Calculated properties

formula  symmetry  theory  remark  formation energy [eV/atom]
TiTaWMo  Pmmm, #47  PET-MAD-S 1.6 (machine-learned potential)  -  -0.09
Sc2Co3Ir  R-3m, #166  DFT (PBEsol)  -  -0.52
Ca2SiSe4  Ama2, #40  r²SCAN+D3(BJ)  doubtful: it includes the strain energy of another functional's geometry  -1.54
ordered Si0.25Ge0.75S  Cm, #8  vdW-DF3-opt2  -  -0.35
Sn3SbO4F3  R3, #146  r2SCAN meta-GGA  -  -1.76
MgCdGe2BiAs3  P1, #1  HSE06 hybrid DFT  doubtful: it includes the strain energy of another functional's geometry  -0.15
HgInCl  F-43m, #216  SevenNet-l3i5 (machine-learned potential)  -  -0.37
K2AgSbO4  I-4, #82  RPA@r²SCAN  -  -1.39
Al2Ir  Pmmm, #47  HSE06 hybrid DFT  doubtful: it includes the strain energy of another functional's geometry  -0.76
Hg2SnGeAs4  I-4  vdW-DF-cx  doubtful: it includes the strain energy of another functional's geometry  0.07
Fr2AgBiBr2Cl4  I4/mmm  r2SCAN meta-GGA  -  -1.51
W5Ru3  Pm, #6  TPSS  doubtful: it includes the strain energy of another functional's geometry  0.14
Cu2ZnSiSe2Te2  Fmm2, #42  r2SCAN meta-GGA  -  -0.33
Mg2BeTe3  Cc, #9  MACE-MPA-0 (machine-learned potential)  -  -0.70
Ta2NbPt  Fm-3m, #225  r2SCAN meta-GGA  -  -0.30
Ti2SiGe3  Cm  r2SCAN meta-GGA  -  -0.24